Relaxed structures from a DFT study of N on Se's site at the Se core of the 30° Shockley partial in ZnSe (F-43m)

They can include metastable forms and reference structures, such as a clean host or a free molecule. Learned potentials proposed many of the starting structures, and made any amorphous part.

The defect in the dipole's cell (NSe287Zn288, charge -1), relaxed in r2SCAN:
576
Lattice="21.4935 -19.6491 0.9503 20.2659 19.6491 -1.1305 0 0 16.0278" pbc="T T T"
Se 11.006 9.368 -0.545
Zn 27.237 10.266 -0.519
Se 27.237 12.688 -0.479
Se 15.68 6.099 -0.386
Se 22.657 6.13 -0.352
Zn 17.986 6.914 -0.35
Zn 24.947 6.977 -0.412
Se 17.984 9.378 -0.381
Se 24.935 9.414 -0.428
Zn 13.328 10.168 -0.445
Zn 20.297 10.206 -0.377
Se 13.357 12.651 -0.438
Se 20.316 12.66 -0.354
Zn 15.688 13.454 -0.365
Zn 22.636 13.5 -0.385
Zn 22.705 3.684 -0.271
Se 22.672 15.946 -0.316
Zn 18.082 16.755 -0.271
Se 25.242 -0.423 -0.069
Zn 20.583 0.401 -0.088
Zn 27.484 0.466 -0.093
Zn 13.673 0.325 -0.048
Se 23.115 -3.682 0.097
Zn 18.43 -2.865 0.09
Zn 25.42 -2.882 0.122
Se 27.864 -6.949 0.248
Se 16.154 -3.696 0.154
Se 30.204 -3.628 0.232
Se 13.914 -6.969 0.335
Zn 30.186 -6.136 0.323
Zn 11.592 -2.876 0.32
Zn 9.293 -6.135 0.544
Se 9.285 -3.732 0.618
Zn 32.556 -2.918 0.573
Se 37.235 -3.726 0.66
Zn 4.739 -2.853 0.75
Se 4.822 -0.405 0.84
Se 39.694 -0.43 0.804
Se 32.768 -0.419 0.857
Zn 2.561 0.424 0.943
Zn 37.418 0.413 0.857
Zn 9.479 0.248 0.976
Se 37.581 2.861 1.059
Zn 5.135 3.667 1.179
Zn 33.08 3.796 1.204
Se 9.825 2.754 1.33
Se 33.064 6.209 1.273
Zn 30.74 0.669 1.403
Zn 7.528 6.877 1.376
Se 30.751 3.034 1.452
Se 12.165 6.039 1.523
Zn 28.407 7.036 1.46
Se 28.405 9.454 1.473
Zn 26.092 13.519 1.537
Zn 12.174 3.516 1.559
Se 26.127 6.16 1.588
Zn 14.474 6.873 1.603
Se 14.492 9.357 1.567
Se 21.464 9.394 1.625
Zn 16.811 10.176 1.62
Zn 23.771 10.233 1.582
Se 16.841 12.645 1.638
Se 23.776 12.672 1.611
Se 16.944 2.843 1.713
Se 23.891 2.858 1.742
Zn 19.233 3.662 1.739
Zn 26.15 3.727 1.661
Se 19.18 6.119 1.66
Zn 21.479 6.945 1.651
Zn 19.166 13.473 1.654
Se 19.216 15.932 1.725
Zn 21.549 16.776 1.7
Se 21.778 -0.419 1.933
Se 28.705 -0.408 1.937
Zn 17.141 0.388 1.92
Zn 24.052 0.414 1.916
Se 14.886 -0.435 1.984
Se 24.256 -16.769 2.1
Zn 19.644 -15.946 2.132
Se 19.625 -3.683 2.103
Se 26.637 -3.674 2.147
Zn 21.918 -2.87 2.087
Se 19.701 -13.495 2.208
Se 26.662 -13.508 2.214
Zn 22.028 -12.673 2.186
Se 22.04 -10.216 2.211
Zn 24.363 -9.41 2.223
Se 17.381 -6.95 2.237
Se 24.353 -6.944 2.192
Zn 26.672 -6.151 2.235
Zn 19.682 -6.13 2.184
Zn 14.974 -2.872 2.152
Zn 28.958 -2.897 2.191
Zn 15.122 -12.639 2.295
Se 29.02 -10.271 2.307
Se 15.102 -10.213 2.334
Zn 17.412 -9.387 2.253
Se 31.354 -6.958 2.345
Se 12.718 -3.743 2.326
Zn 31.339 -9.455 2.393
Zn 12.758 -6.149 2.352
Zn 10.458 -9.38 2.486
Se 10.445 -6.965 2.536
Zn 33.69 -6.189 2.51
Se 33.736 -3.703 2.579
Zn 8.156 -2.818 2.614
Se 5.839 -3.705 2.739
Zn 36.093 -2.908 2.667
Se 36.237 -0.438 2.847
Zn 6.042 0.362 2.846
Zn 40.871 0.415 2.817
Se 8.253 -0.453 2.906
Se 1.39 -0.414 2.942
Zn 33.994 0.462 2.882
Zn 36.478 3.718 3.076
Se 6.269 2.84 3.184
Se 34.15 2.888 3.186
Zn 8.679 3.484 3.348
Zn 31.908 7.031 3.295
Se 8.673 6.026 3.389
Zn 29.549 3.83 3.472
Se 29.587 6.235 3.451
Zn 10.989 6.863 3.502
Se 11.004 9.364 3.46
Zn 27.24 10.269 3.489
Se 27.24 12.692 3.527
Se 13.428 2.795 3.618
Se 15.684 6.1 3.619
Zn 24.951 6.98 3.596
Se 17.987 9.381 3.626
Se 24.938 9.416 3.579
Zn 13.327 10.169 3.561
Zn 20.3 10.208 3.631
Se 13.356 12.652 3.568
Zn 15.688 13.456 3.642
Zn 22.637 13.502 3.623
Se 27.329 2.891 3.671
Zn 15.718 3.627 3.692
Zn 22.713 3.687 3.738
Se 22.661 6.133 3.657
Zn 17.991 6.917 3.656
Se 20.317 12.662 3.654
Se 22.675 15.949 3.694
Zn 18.084 16.756 3.738
Se 20.432 2.854 3.759
Se 11.441 -0.515 3.874
Se 18.327 -0.419 3.948
Se 25.24 -0.422 3.94
Zn 20.6 0.405 3.927
Zn 27.483 0.467 3.915
Zn 13.651 0.315 3.977
Se 20.771 -16.779 4.126
Zn 23.112 -15.952 4.105
Se 23.116 -3.681 4.106
Zn 18.441 -2.866 4.101
Zn 25.421 -2.882 4.13
Se 23.173 -13.491 4.185
Zn 18.566 -12.663 4.221
Zn 25.51 -12.688 4.21
Se 25.528 -10.216 4.23
Zn 20.88 -9.399 4.217
Se 20.859 -6.946 4.192
Zn 16.211 -6.124 4.245
Zn 23.169 -6.14 4.189
Se 16.158 -3.689 4.17
Se 30.204 -3.627 4.238
Se 16.244 -13.491 4.288
Se 18.565 -10.217 4.252
Zn 27.861 -9.429 4.29
Se 27.864 -6.943 4.251
Zn 30.187 -6.134 4.328
Zn 11.572 -2.845 4.345
Zn 13.944 -9.391 4.352
Se 13.918 -6.97 4.355
Se 11.625 -10.2 4.473
Zn 9.293 -6.119 4.558
Se 9.27 -3.713 4.619
Zn 32.557 -2.918 4.58
Se 37.236 -3.724 4.667
Zn 4.74 -2.849 4.759
Se 39.699 -0.43 4.813
Se 4.829 -0.4 4.871
Se 32.768 -0.419 4.863
Zn 37.422 0.412 4.863
Zn 2.563 0.423 4.959
Se 37.584 2.86 5.066
Zn 5.118 3.679 5.169
Zn 33.081 3.799 5.211
Se 33.064 6.212 5.281
Zn 30.74 0.671 5.41
Se 9.898 2.763 5.416
Zn 7.516 6.907 5.353
Se 30.751 3.036 5.46
Se 12.182 6.086 5.53
Zn 28.408 7.038 5.468
Se 28.407 9.457 5.481
Zn 26.101 13.526 5.544
Zn 12.207 3.594 5.577
Se 26.128 6.162 5.597
Zn 14.496 6.895 5.61
Se 14.5 9.373 5.575
Se 21.468 9.398 5.633
Zn 16.818 10.185 5.627
Zn 23.775 10.238 5.59
Se 16.845 12.652 5.646
Se 23.784 12.68 5.618
Se 16.943 2.848 5.724
Zn 19.234 3.665 5.749
Zn 26.152 3.728 5.67
Se 19.181 6.122 5.668
Zn 21.481 6.948 5.659
Zn 19.17 13.477 5.663
Se 19.22 15.935 5.733
Zn 21.553 16.779 5.711
Zn 10.29 0.27 5.788
Se 23.892 2.859 5.752
Se 28.706 -0.407 5.943
Zn 17.141 0.395 5.939
Zn 24.051 0.415 5.928
Se 14.88 -0.429 6
Se 21.776 -0.418 5.953
Se 24.249 -16.768 6.106
Zn 19.647 -15.947 6.139
Se 19.626 -3.681 6.116
Zn 21.92 -2.869 6.097
Se 19.703 -13.496 6.215
Se 26.657 -13.498 6.215
Zn 22.03 -12.674 6.193
Se 22.043 -10.216 6.218
Zn 24.365 -9.41 6.23
Se 17.381 -6.946 6.249
Se 24.355 -6.944 6.199
Zn 26.674 -6.152 6.242
Zn 19.683 -6.128 6.194
Se 26.639 -3.674 6.154
Zn 14.981 -2.866 6.175
Zn 28.959 -2.896 6.198
Zn 15.122 -12.634 6.305
Se 29.017 -10.252 6.304
Se 15.101 -10.206 6.349
Zn 17.412 -9.384 6.262
Se 12.714 -3.725 6.331
Zn 31.341 -9.451 6.398
Se 31.355 -6.955 6.351
Zn 12.757 -6.138 6.369
Zn 10.46 -9.378 6.493
Se 10.447 -6.961 6.541
Zn 33.692 -6.188 6.518
Se 33.737 -3.702 6.585
Se 5.852 -3.691 6.747
Zn 36.093 -2.908 6.674
Zn 8.179 -2.845 6.658
Zn 40.875 0.415 6.828
Se 8.231 -0.429 6.941
Se 36.237 -0.438 6.852
Zn 6.003 0.442 6.872
Zn 33.994 0.462 6.888
Se 1.396 -0.411 6.959
Zn 36.479 3.717 7.081
Se 6.274 2.89 7.179
Se 34.151 2.888 7.191
Zn 8.672 3.626 7.336
Zn 31.909 7.038 7.303
Se 8.663 6.112 7.381
Zn 29.55 3.834 7.48
Se 29.589 6.239 7.459
Zn 11 6.884 7.518
Se 11.007 9.38 7.469
Zn 27.241 10.273 7.498
Se 27.243 12.697 7.536
Se 13.435 2.827 7.63
Se 15.686 6.11 7.63
Zn 24.949 6.981 7.604
Se 17.989 9.384 7.634
Se 24.939 9.418 7.587
Zn 13.332 10.174 7.572
Zn 20.302 10.211 7.639
Se 13.358 12.655 7.577
Zn 22.643 13.506 7.632
Se 27.331 2.893 7.678
Zn 15.732 3.641 7.711
Zn 22.707 3.686 7.747
Se 22.659 6.133 7.665
Zn 17.994 6.922 7.666
Se 20.322 12.665 7.661
Zn 15.69 13.457 7.651
Se 22.684 15.953 7.701
Zn 18.084 16.756 7.745
Se 20.425 2.853 7.77
Se 11.476 -0.464 7.95
Se 25.244 -0.422 7.948
Zn 20.578 0.403 7.943
Zn 27.486 0.468 7.922
Se 18.299 -0.415 7.976
Zn 13.721 0.382 8.015
Se 20.773 -16.779 8.134
Zn 23.114 -15.951 8.116
Se 23.118 -3.682 8.113
Zn 18.436 -2.86 8.112
Zn 25.423 -2.882 8.137
Se 23.176 -13.491 8.193
Zn 18.567 -12.663 8.227
Zn 25.514 -12.689 8.221
Se 25.53 -10.218 8.239
Zn 20.882 -9.4 8.223
Se 20.862 -6.948 8.198
Zn 23.171 -6.141 8.195
Se 16.155 -3.683 8.184
Se 30.204 -3.626 8.245
Se 16.247 -13.493 8.293
Se 18.568 -10.218 8.258
Zn 27.862 -9.431 8.301
Se 27.865 -6.944 8.259
Zn 16.205 -6.117 8.256
Zn 30.187 -6.134 8.335
Zn 13.939 -9.368 8.364
Se 13.908 -6.944 8.377
Zn 11.57 -2.862 8.356
Se 11.625 -10.192 8.482
Zn 9.3 -6.129 8.569
Se 9.279 -3.718 8.641
Zn 32.557 -2.917 8.587
Se 37.236 -3.723 8.674
Zn 4.752 -2.842 8.773
Se 39.696 -0.43 8.818
Se 4.853 -0.393 8.893
Se 32.768 -0.418 8.869
Zn 37.42 0.413 8.87
Zn 2.58 0.423 8.975
Zn 9.471 0.308 9.089
Se 37.584 2.861 9.073
Zn 5.128 3.675 9.196
Zn 33.081 3.799 9.217
Se 33.065 6.211 9.286
Zn 30.741 0.672 9.416
Se 9.809 2.794 9.352
Zn 7.516 6.909 9.389
Se 30.752 3.036 9.466
Se 12.16 6.052 9.536
Zn 28.408 7.044 9.476
Se 28.41 9.463 9.488
Zn 12.17 3.536 9.605
Se 26.129 6.164 9.603
Zn 14.474 6.872 9.624
Se 14.493 9.357 9.583
Se 21.467 9.395 9.64
Zn 16.812 10.176 9.636
Zn 23.774 10.238 9.598
Se 23.787 12.679 9.626
Zn 26.104 13.531 9.558
Se 16.929 2.839 9.737
Zn 26.151 3.73 9.676
Se 19.175 6.115 9.677
Zn 21.476 6.945 9.667
Se 16.843 12.645 9.653
Zn 19.167 13.473 9.67
Se 19.219 15.932 9.74
Zn 21.553 16.776 9.717
Se 23.892 2.859 9.758
Zn 19.221 3.657 9.761
Zn 24.052 0.415 9.932
Se 21.778 -0.42 9.953
Se 28.708 -0.407 9.95
Zn 17.061 0.38 9.966
Se 24.256 -16.767 10.115
Zn 19.646 -15.947 10.146
Se 19.625 -3.683 10.121
Zn 21.918 -2.872 10.103
Se 14.786 -0.407 10.071
Se 19.703 -13.496 10.222
Se 26.659 -13.5 10.228
Zn 22.03 -12.674 10.2
Se 22.043 -10.216 10.225
Zn 24.365 -9.41 10.238
Se 24.355 -6.945 10.207
Zn 26.674 -6.151 10.249
Zn 19.683 -6.129 10.199
Se 26.639 -3.674 10.162
Zn 28.96 -2.896 10.205
Zn 14.94 -2.841 10.167
Zn 15.123 -12.636 10.308
Se 15.104 -10.21 10.347
Se 29.016 -10.249 10.319
Zn 17.414 -9.383 10.267
Se 17.383 -6.947 10.252
Zn 31.34 -9.447 10.409
Se 31.354 -6.952 10.359
Zn 12.741 -6.056 10.384
Se 12.673 -3.648 10.381
Zn 10.462 -9.364 10.503
Zn 33.691 -6.186 10.525
Se 10.451 -6.949 10.555
Se 33.736 -3.701 10.592
Zn 36.092 -2.907 10.681
Zn 8.197 -2.829 10.695
Se 5.863 -3.69 10.756
Zn 40.87 0.416 10.831
Se 36.236 -0.438 10.859
Zn 6.094 0.376 10.908
Zn 33.993 0.462 10.894
Se 1.389 -0.414 10.959
Se 8.327 -0.445 11.024
Zn 36.479 3.717 11.088
Se 6.273 2.855 11.195
Se 34.15 2.888 11.198
Zn 31.909 7.034 11.308
Zn 8.673 3.552 11.377
Se 8.666 6.069 11.396
Zn 29.549 3.832 11.486
Se 29.588 6.237 11.464
Zn 10.992 6.872 11.523
Se 11.004 9.371 11.475
Zn 27.244 10.282 11.504
Se 27.255 12.706 11.544
Se 13.362 2.722 11.623
Se 15.662 6.062 11.634
Zn 24.949 6.983 11.61
Se 17.979 9.365 11.641
Se 24.941 9.421 11.594
Zn 13.328 10.17 11.577
Zn 20.292 10.2 11.645
Se 13.356 12.652 11.583
Zn 22.637 13.499 11.638
Se 27.33 2.891 11.684
Zn 15.651 3.569 11.711
Se 22.659 6.133 11.671
Zn 17.968 6.896 11.671
Se 20.316 12.656 11.668
Zn 15.688 13.455 11.656
Se 22.679 15.946 11.707
Zn 18.082 16.756 11.75
Se 20.426 2.85 11.774
Zn 22.706 3.685 11.753
Zn 20.578 0.4 11.938
Zn 27.485 0.467 11.928
Se 18.305 -0.422 11.959
Se 25.244 -0.424 11.953
Zn 13.157 0.179 11.986
Se 20.773 -16.779 12.141
Zn 23.114 -15.952 12.123
Se 23.118 -3.684 12.119
Zn 18.418 -2.867 12.112
Zn 25.422 -2.883 12.144
N 11.486 -0.613 12.122
Se 23.174 -13.491 12.2
Zn 18.567 -12.664 12.234
Zn 25.511 -12.688 12.23
Se 25.529 -10.217 12.247
Zn 20.882 -9.399 12.23
Se 20.861 -6.948 12.205
Zn 23.17 -6.142 12.203
Se 16.139 -3.681 12.178
Se 16.246 -13.493 12.299
Se 18.567 -10.219 12.264
Zn 27.86 -9.425 12.311
Se 27.864 -6.94 12.267
Zn 16.202 -6.108 12.255
Zn 30.187 -6.133 12.344
Se 30.204 -3.626 12.253
Zn 13.94 -9.376 12.357
Se 13.912 -6.957 12.354
Zn 11.552 -2.46 12.397
Se 11.626 -10.198 12.485
Zn 9.311 -6.086 12.582
Zn 32.557 -2.917 12.594
Se 9.333 -3.688 12.658
Se 37.235 -3.725 12.68
Zn 4.747 -2.853 12.779
Se 39.693 -0.43 12.823
Se 4.827 -0.405 12.884
Se 32.768 -0.419 12.877
Zn 37.417 0.413 12.876
Zn 2.564 0.424 12.973
Se 37.583 2.861 13.08
Zn 10.138 0.145 13.167
Zn 5.125 3.669 13.195
Zn 33.08 3.798 13.224
Se 33.064 6.21 13.293
Zn 30.74 0.67 13.423
Se 9.865 2.729 13.37
Zn 7.516 6.907 13.383
Se 30.751 3.035 13.473
Se 12.171 6.065 13.543
Zn 28.406 7.037 13.481
Se 28.406 9.455 13.493
Zn 12.168 3.56 13.571
Se 26.127 6.16 13.609
Zn 14.484 6.877 13.622
Se 14.495 9.36 13.587
Se 21.464 9.393 13.646
Zn 16.812 10.177 13.639
Zn 23.772 10.237 13.603
Se 23.785 12.678 13.632
Zn 26.104 13.531 13.557
Se 16.923 2.83 13.73
Zn 26.15 3.727 13.682
Se 19.172 6.113 13.68
Zn 21.472 6.942 13.671
Se 16.841 12.645 13.659
Zn 19.165 13.472 13.675
Se 19.215 15.931 13.745
Zn 21.548 16.775 13.72
Se 23.891 2.857 13.764
Zn 19.211 3.653 13.758
Se 14.809 -0.435 13.95
Zn 17.061 0.365 13.936
Zn 24.051 0.413 13.936
Se 21.777 -0.421 13.954
Se 28.707 -0.408 13.957
Se 24.251 -16.769 14.122
Se 19.622 -3.684 14.122
Zn 21.914 -2.872 14.107
Zn 19.646 -15.947 14.153
Se 19.703 -13.496 14.23
Se 26.659 -13.505 14.233
Zn 22.03 -12.675 14.209
Se 22.042 -10.217 14.233
Zn 24.365 -9.411 14.247
Se 24.354 -6.945 14.215
Zn 19.68 -6.129 14.204
Se 26.639 -3.676 14.17
Zn 28.959 -2.897 14.213
Zn 14.936 -2.847 14.191
Zn 15.122 -12.636 14.314
Se 29.016 -10.252 14.324
Se 15.101 -10.21 14.35
Zn 17.411 -9.384 14.271
Se 17.38 -6.948 14.253
Zn 26.673 -6.153 14.26
Se 12.686 -3.721 14.299
Zn 31.341 -9.453 14.416
Se 31.354 -6.956 14.366
Zn 12.753 -6.112 14.366
Zn 10.459 -9.38 14.506
Zn 33.691 -6.188 14.532
Se 10.45 -6.97 14.555
Se 33.736 -3.702 14.6
Zn 36.092 -2.908 14.688
Zn 8.196 -2.822 14.662
Se 5.863 -3.69 14.764
Se 8.297 -0.403 14.822
Zn 40.864 0.416 14.837
Se 36.236 -0.438 14.867
Zn 6.049 0.402 14.879
Zn 33.993 0.461 14.903
Se 1.38 -0.415 14.961
Zn 36.478 3.717 15.095
Se 6.275 2.865 15.198
Se 34.15 2.887 15.206
Zn 8.681 3.57 15.33
Zn 31.908 7.03 15.316
Se 8.667 6.076 15.393
Zn 29.549 3.83 15.493
Se 29.587 6.235 15.471
Zn 10.997 6.867 15.531
Se 13.423 2.798 15.626
Se 27.33 2.89 15.691
Zn 15.711 3.624 15.712
Se 20.424 2.851 15.775
Se 11.475 -0.54 15.925
Se 18.311 -0.422 15.951
Se 20.772 -16.779 16.148
Zn 23.114 -15.952 16.132
Se 23.175 -13.491 16.208
Zn 18.565 -12.663 16.241
Zn 25.515 -12.693 16.237
Zn 20.879 -9.399 16.236
Se 20.858 -6.947 16.211
Zn 23.168 -6.141 16.209
Se 16.244 -13.492 16.305
Se 18.564 -10.218 16.27
Se 25.53 -10.221 16.255
Zn 27.863 -9.437 16.323
Zn 16.206 -6.125 16.262
Zn 13.941 -9.388 16.366
Se 11.624 -10.202 16.494
